{"compound": "Pt2AsTe", "space_group": "P-6m2, No. 187", "method": "r2SCAN meta-GGA", "absorption cross section per unit volume of a small sphere in water from 400 to 700 nm [μm²/μm³]": 22, "absorption cross section per unit volume of a small sphere in water from 700 to 1350 nm [μm²/μm³]": 3.3}
{"compound": "Au2In2Sn", "space_group": "Cmcm", "method": "r2SCAN meta-GGA", "absorption cross section per unit volume of a small sphere in water from 400 to 700 nm [μm²/μm³]": 11, "absorption cross section per unit volume of a small sphere in water from 700 to 1350 nm [μm²/μm³]": 3.6}